DFT results

Sn2ZrPtTe2S2Se4, two-dimensional crystal by r2SCAN -> mixing energy relative to isostructural SnPtTeSSe2 and SnZrTeSSe2 sheets 23.65 meV/atom